Simulation summary

BiMgO2F (P2_1/m) by DFT-r2SCAN => shear modulus 29.0 GPa, Young's modulus 72.0 GPa, Poisson ratio 0.24, density 6.42 g/cm³, hydrostatic bulk modulus 26.6 GPa, universal anisotropy index 5.9
La4Pd3Au (Pmm2) by DFT-r2SCAN => shear modulus 16.3 GPa, Young's modulus 45.4 GPa, Poisson ratio 0.39, density 8.49 g/cm³, hydrostatic bulk modulus 69.8 GPa, universal anisotropy index 0.73
MgTi4Pt5 (P4/mmm) by DFT-r2SCAN => shear modulus 92.6 GPa, Young's modulus 239 GPa, Poisson ratio 0.29, density 12.8 g/cm³, hydrostatic bulk modulus 190 GPa, universal anisotropy index 0.61
PbSO3 (P21/m) by DFT-r2SCAN => shear modulus 24.9 GPa, Young's modulus 65.7 GPa, Poisson ratio 0.32, density 6.47 g/cm³, hydrostatic bulk modulus 58.7 GPa, universal anisotropy index 0.69; vs experimental value: density = 6.4 g/cm³ (scotlandite, monoclinic, calculated from X-ray cell)
BaNd2Ti3O10 (Cmcm) by DFT-r2SCAN => shear modulus 70.4 GPa, Young's modulus 182 GPa, Poisson ratio 0.29, density 5.78 g/cm³, hydrostatic bulk modulus 138 GPa, universal anisotropy index 0.73
Ta4Al5 (I4/mmm) by DFT-r2SCAN => shear modulus 88.5 GPa, Young's modulus 224 GPa, Poisson ratio 0.27, density 9.71 g/cm³, hydrostatic bulk modulus 159 GPa, universal anisotropy index 0.15
PrPt (Cmcm) by DFT-r2SCAN => shear modulus 29.9 GPa, Young's modulus 81.4 GPa, Poisson ratio 0.36, density 11.3 g/cm³, hydrostatic bulk modulus 96.5 GPa, universal anisotropy index 0.34
Sc4MgAg (P4/mmm) by DFT-r2SCAN => shear modulus 31.3 GPa, Young's modulus 79.9 GPa, Poisson ratio 0.28, density 3.78 g/cm³, hydrostatic bulk modulus 59.3 GPa, universal anisotropy index 2.3
AlPSe (C2/m) by r²SCAN+rVV10 => shear modulus 14.9 GPa, Young's modulus 36.8 GPa, Poisson ratio 0.23, density 3.19 g/cm³, hydrostatic bulk modulus 16.6 GPa, universal anisotropy index 7.8
Hf2Cr3Ir (P6_3/mmc) by DFT-r2SCAN => shear modulus 81.2 GPa, Young's modulus 204 GPa, Poisson ratio 0.26, density 12.4 g/cm³, hydrostatic bulk modulus 139 GPa, universal anisotropy index 0.16
Ag3FeF8 (P1) by r²SCAN+U => shear modulus 9.5 GPa, Young's modulus 26.1 GPa, Poisson ratio 0.37, density 4.47 g/cm³, hydrostatic bulk modulus 28.5 GPa, universal anisotropy index 2.3
BaTi8O16 (C2/c) by r²SCAN+U => shear modulus 43.2 GPa, Young's modulus 117 GPa, Poisson ratio 0.36, density 4.20 g/cm³, hydrostatic bulk modulus 128 GPa, universal anisotropy index 6.1